* (100)-oriented BiMgS2Br surface (C2/m, No. 12), 18.9 Å thick: PET-OMat-S (machine-learned potential) E_surf 0.3 J/m^2
* PtTaS2Se2 (P3m1, No. 156): HSE DOS near EF (about ±0.4 eV) 0.238 states/eV per atom
* intermetallic TaW2 (P6_3/mmc, No. 194): PET-OMat-S (machine-learned potential) formation enthalpy 0.1 eV per atom
* Zr3O (zirconium oxide), thin film exposing the (11-20) face, around 11 angstroms thick, outermost zirconium swapped out for titanium: HISS magnetic moment 0.4 μB/atom
* GaAlTa4Hf6C4 (Cm, No. 8): MACE-MPA-0 (machine-learned potential) B0 157 GPa
* Co2Ni2Ge3Si5 (Cm): SG4 DOS near EF (about ±0.4 eV) 0.247 states/eV per atom
* Ca2Cu3InGa4 (P-4m2), Pb substituting for In, 1 in 4: r2SCAN+rVV10 ΔE_sub 0.5 eV
* ScIn3GaN5 (Imm2), (100) surface, 5.2 Å film: r2SCAN+D3(BJ)-ATM (remark: doubtful: the cells may differ in a second way, such as a distortion that only some of them made, so their differences needn't come from the stated change) CBM depth below vacuum 4.4 eV
* (010)-oriented In2AgTe3I surface (Cm, No. 8), 6.7 Å thick: GGA-PBEsol theoretical VBM–CBM gap 0.8 eV
* Bi3AsSe3 (P21/m), (010) surface, 10.5 Å film: HSE12s CBM depth below vacuum 4.6 eV
* FrSbO3 (R-3, No. 148), Cl substituting for O, 1-in-18 replacement: HSE theoretical largest Eg near the Fermi energy 3.555 eV, theoretical HOMO-LUMO energy gap ΔEHL 0.000 eV
* (101)-oriented Co2Sr3O4Cl2 surface (I4/mmm, No. 139), 11.4 Å thick: DFT-LDA (remark: doubtful: it includes the strain energy of another functional's geometry) E_surf 1.3 J/m^2